- uncharged 180° domain wall in SnS-type GeS monolayer, at +2% strain along the armchair axis with the other axis held, started on a row with an upper metal, two walls per 10 cells: DFT (LDA) (remark: not checked against measurements; the wall may be at a saddle, and functionals differ widely) σDW (negative if stripe domains are more stable) 73.14 meV/Å, domain wall thickness from the maximum gradient between adjacent rows 6.1 Å, maximum polar displacement within a domain as a fraction of the single-domain value 0.99